Calculations on Cs2SrPb2Se4 (C2/m, monoclinic) (-1% biaxial strain in the (001) plane) with DFT-PBEsol yield an energy relative to the unstrained cell of 0.965 meV/atom and a mean in-plane stress, positive in tension of -0.446 GPa.